Calculations on the O_i–Nb_Zr center in monoclinic ZrO2 with PBE0 yield a binding energy (positive if they attract) (Nb_Zr(+1) + O_i(+1) → Nb_Zr–O_i(+2)) of -0.12 eV, a binding energy (positive if they attract) (Nb_Zr(+1) + O_i(-2) → Nb_Zr–O_i(-1)) of 0.52 eV and a binding energy (positive if they attract) (Nb_Zr(0) + O_i(-2) → Nb_Zr–O_i(-2)) of 0.10 eV. With HSE06 hybrid DFT, we obtain for the Sn_Hf–N_O center in monoclinic HfO2 a binding energy (positive if they attract) (Fermi level at mid-gap) of 0.33 eV and a binding energy (positive if they attract) (between neutral defects) of 0.42 eV. Calculations on N on O's site next to a vacancy of O in hexagonal La2O3 (space group P-3m1) with PBE0 (remark: the host may rearrange around N_O(+2); a level of N_O–v_O may be missing) yield a binding energy (positive if they attract) (N_O(+2) + v_O(+2) → N_O–v_O(+4)) of -0.33 eV. With r2SCAN meta-GGA, we obtain for Mg on Al's site next to a vacancy of O in α-Al2O3 (space group R-3c) a binding energy (positive if they attract) (Mg_Al(-1) + v_O(+2) → Mg_Al–v_O(+1)) of 1.25 eV, a binding energy (positive if they attract) (Mg_Al(-1) + v_O(+1) → Mg_Al–v_O(0)) of 0.80 eV and a binding energy (positive if they attract) (Mg_Al(-1) + v_O(0) → Mg_Al–v_O(-1)) of 0.19 eV. With PBE0, we obtain for the S_O–Ga_Si center in alpha-quartz SiO2 a binding energy (positive if they attract) (Ga_Si(+1) + S_O(+1) → Ga_Si–S_O(+2)) of 4.01 eV, a binding energy (positive if they attract) (Ga_Si(0) + S_O(+1) → Ga_Si–S_O(+1)) of 2.80 eV, a binding energy (positive if they attract) (Ga_Si(-1) + S_O(+1) → Ga_Si–S_O(0)) of 2.03 eV and a binding energy (positive if they attract) (Ga_Si(-1) + S_O(0) → Ga_Si–S_O(-1)) of 0.72 eV. With HSE06 hybrid DFT, we obtain for the N_i–N_C center in 4H-SiC (remark: N_i can rearrange into a lower defect) a binding energy (positive if they attract) (N_C(+1) + N_i(+1) → N_C–N_i(+2)) of -0.27 eV, a binding energy (positive if they attract) (N_C(+1) + N_i(0) → N_C–N_i(+1)) of 0.24 eV and a binding energy (positive if they attract) (N_C(+1) + N_i(-1) → N_C–N_i(0)) of 1.54 eV. Calculations on the Zr_Ga–F_O center in monoclinic Ga2O3 with HSE06 hybrid DFT yield a binding energy (positive if they attract) (Fermi level at the host's own trapped hole's level) of -0.60 eV, a binding energy (positive if they attract) (Fermi level at mid-gap) of -0.60 eV, a binding energy (positive if they attract) (Fermi level at the conduction band's bottom) of -0.60 eV and a binding energy (positive if they attract) (between neutral defects) of -0.60 eV. With HSE06 hybrid DFT, we obtain for the W_In–Li_Zn center in ZnGaInO4 (space group P2/m, #10) (an ordered alloy) a binding energy (positive if they attract) (Fermi level at the conduction band's bottom) of 0.37 eV and a binding energy (positive if they attract) (between neutral defects) of 2.76 eV.